CsSrH2F in P4/mmm by PET-MAD-S 1.6+D3(BJ) (machine-learned potential) -> volume 22.0 Å³/atom
Ba3ZrSn2O9 in P-3m1 by DFT-r2SCAN -> volume 14.3 Å³/atom
MoRh3Zn2 in P4/mmm by DFT (LDA) -> volume 13.3 Å³/atom
ZrTi2GeO8 in I-4 by SG4 -> volume 10.0 Å³/atom